Computed values

crystal & space group & case & method & remark & result \\
\hline
near-interface O interstitial in the o-Hf$_{0.5}$Zr$_{0.5}$O$_2$(100)/a-SiO$_2$ stack & - & 0.2 Å into the orthorhombic Hf0.5Zr0.5O2 from interface 1, bonded to 1 Hf + 2 Zr at charge +1, bonded to 1 Hf + 2 Zr at charge -2 & TASK & one site in one model; a metastable level in HSE06; the defect moves or rebonds away from this site; the same calculation in HSE06 missed its lab check & defect charge transition energy (0/-1) above the valence band edge of orthorhombic Hf$_{0.5}$Zr$_{0.5}$O$_2$ 1.75 eV; defect charge transition energy (-1/-2) above the valence band edge of orthorhombic Hf$_{0.5}$Zr$_{0.5}$O$_2$ 0.34 eV \\
a-In-Ga-Zn-O (In:Ga:Zn = 2:1:2) containing an H_i defect & - & mean over samples & HSE06 (relaxed in HSE06) + transition-state theory with r2SCAN prefactors & a learned potential made the glass; the activation energy is too high, to judge by measurements & log10 defect diffusivity (cm²/s), 100 °C, E$_F$ at conduction band minimum, trapping at q = -1 -17.9 \\
nitrided SiO$_2$/4H-SiC (polar faces) & - & O atom (bonded to 3 Si at 1.75 to 1.76 Å; 4.2 Å from the defect's centre; 3.1 Å into the amorphous SiO2 from the interface at the Si face (0001) of 4H-SiC) at an O vacancy (charge +1; spin moment 1 μB; 5.4 Å into the amorphous SiO2 from the interface at the C face (000-1) of 4H-SiC) in a stack & r2SCAN ΔSCF on HSE06 geometries & atoms' shifts narrowly missed their lab check; one small model of the interface; the mean of any spin-split line; the carrier is trapped on other atoms nearby; not converged with the cell's size & O 1s core-level shift relative to the same atom in the defect-free structure 2.65 eV \\
H-terminated 4H-SiC(0001) with one H per surface Si & - & reaction Si-H* + InMe3 → Si-InMe2* + CH4 (ligand exchange on a hydrogen-ended surface), 0.98 nm² cell & HSE06-D3(BJ)//r2SCAN+rVV10 with a CCSD(T) cluster correction & not checked against measurements; on the hexagonally stacked one of this polytype's two terraces & transition-state energy above the adsorbed reactants 1.96 eV; transition-state energy relative to the separated reactants 1.41 eV; reverse barrier height measured from the adsorbed product state 2.61 eV; overall barrier height including desorption, max(E$_j$ − E$_i$) over all states i and later states j 1.96 eV \\
the reaction Ni(tmeda)Cl2* → NiCl2* + tmeda* on Al/Ni-terminated NiAl(110) precovered with 7.3 CH3 per nm² & - & 1.64 nm² cell, tmeda: tetramethylethylenediamine & rev-vdW-DF2 & DFT didn't follow the whole path & length of the breaking Ni-N bond in the transition state 2.22 Å; magnitude of the imaginary vibrational wavenumber at the saddle point, slab kept rigid 30 cm-1; net Bader charge of the adsorbate at the transition state -0.73 e; ZPVE correction to the forward barrier height -0.03 eV \\
(111) facet of In$_2$O$_3$ in the bixbyite structure, hydroxylated to 3.4 bridging OH per nm² & - & F atom (in F5Mo; bonded to Mo, and to In of the surface) of reacted MoF6 (split into F5MoO (with O from the slab, on In) and F (on In)), coverage 0.56 per nm² & r2SCAN ΔSCF on r2SCAN+rVV10 geometries & not checked against measurements; other products may be lower & F 1s XPS chemical shift referenced to the F atom bonded to Mo in the free MoF$_6$ molecule -3.88 eV; F 1s BE shift, initial-state part (reference: F bonded to Mo in gas-phase MoF$_6$) -3.01 eV; final-state effect on the F 1s core-electron binding energy shift from F bonded to Mo in gaseous MoF$_6$ -0.87 eV \\
amorphous oxide with a metal composition of In:Ga:Zn = 5:1:6 & - & O atom (neighbours Ga at 1.90 Å (which has 4 O), Zn at 2.01 Å (4 O), In at 2.08 Å (5 O), Zn at 2.18 Å (5 O)), defect-free, quenched sample 5, 1 eV broadening, energy scale calibrated to ZnO's measured peak & r2SCAN with a full core hole & not checked against measurements; a learned potential made the glass & oxygen K-edge photoabsorption cross section at peak 1 of 2 1.16 Mb; O K-edge XAS intensity at the top of peak 2 of 2 (as a cross section) 0.61 Mb \\
aqueous cleavage of the Si-H bond of Si-H on the dimer of a nine-atom cage cut from Si(100) and capped with H (a cluster model of silicon) by HF2⁻ with NH4⁺ & - & 3 further explicit waters, etchant at 1 mol/L, its parts already together, associative path & r2SCAN-D4/SMD//B3LYP-D4 & this method missed its lab check & effective activation Gibbs energy at 25 °C (maximum rise above the lowest preceding minimum, reactants included) 104.9 kJ/mol; decadic logarithm of the Eyring–Polanyi rate per bond in s⁻¹ at 25 °C with the pre-formed etchant complex at 1 mol dm⁻³ -5.6 \\
HfS$_2$ in space group P-3m1 doped to 6.2×10²⁰ cm⁻³ with Nb on the Hf sublattice (4.17% of sites) & - & bulk layered crystal, periodic array of neutral dopants, at the undoped r2SCAN+rVV10 lattice, site symmetry 2/m, no spin-orbit coupling & r2SCAN on r2SCAN+rVV10 geometries & not checked against measurements & calculated E$_C$ − E$_V$ of the undoped host 1.388 eV \\
slab model of the orthorhombic Pca21 ZrO$_2$ (111) surface (free-standing, 6 cation layers) & - & polar axis c, 1×2 cell, with 2 × (OH⁻ added on the positive face and H⁺ added on the negative face), doped with 2 La for Zr and 1 O vacancy per 92 Å² cell, dopants in the outermost cation layer at the polarization's positive face & LDA on r2SCAN+rVV10 geometries & not checked against measurements & ΔE$_{sol}$(La) (hex. La$_2$O$_3$ in, monoclinic ZrO$_2$ out) -1.614 eV per La \\
bare silicon (001) surface with a 2×1 reconstruction & - & band of the scissor of NH2 bonded to Ge (one mode per cell) at the reacting site after the step NH3(g) → NH2* + H* (at neighbouring atoms of two dimers in one row (bare Ge and bare Ge)), 2.4 nm² cell & r2SCAN+rVV10 & not checked against measurements; the product may have lower forms & integrated IR absorption intensity per cell, polarised along the surface normal 6.3 km/mol \\
AlSc & #221 & freestanding [100]-oriented nanowire, 0.47 nm in diameter,, 3 atoms per repeat, as Al2Sc & PBEsol on rescaled r2SCAN geometries & the relaxation wasn't fully converged & electronic density of states at the Fermi energy, N(E$_F$) 1.21 states/(eV atom) \\